DFT results

- AlMnPt2 (I4/mmm, #139): DFT (r2SCAN) (remark: the magnetic order is undecided) maximum atomic magnetic moment μ_max 4.02 μ_B, saturation magnetization 0.00 T, modulus of the electron spin polarization P(EF) 0.00 %, energy by which FM order is favored over the best competing order -2 meV per magnetic atom
- cubic lead titanate: DD-r2SCANH with spin-orbit coupling theoretical band-gap energy 2.79 eV
- ordered Mg0.5Zn0.5Se (I-42d, #122), (1 1 0) facet: DFT (r2SCAN) surface energy 0.48 J/m^2
- MgCdGe2As4 (I-4): HSEsol theoretical band-gap energy 1.12 eV
- BiSbSe3 (Pnma, #62): G0W0@r2SCAN (with r2SCAN's spin-orbit coupling added) theoretical minimum direct band gap (G0W0+SOC) 1.03 eV, theoretical ΔEg (direct minus fundamental, SOC-corrected G0W0) 0.09 eV
- TiPtZn2 (F-43m), (331) surface: DFT (r2SCAN) surface energy 1.71 J/m^2
- WTa3 (Immm, #71), F interstitial (F_i): DFT (r2SCAN) Eb of one added F atom 0.93 eV, V(host + one F atom) − V(host) 9.7 Å³, change in total magnetization of the cell upon insertion of one F atom 0.00 μ_B
- CoNbB2 (Pnma, #62): DFT-PBEsol enthalpy of formation -0.70 eV per atom
- Nb3B4 (Immm): r2SCAN+rVV10 shear modulus μ 218 GPa, tensile modulus 522 GPa
- Ba2SiSe4 (P21/m, #11): DFT (r2SCAN) shear modulus μ 15 GPa, tensile modulus 38 GPa
- Ag3Zn (Cmce): DFT (r2SCAN) shear modulus μ 32 GPa, tensile modulus 88 GPa
- Nb5S4 (I4/m, #87): DFT (r2SCAN) shear modulus μ 65 GPa, tensile modulus 168 GPa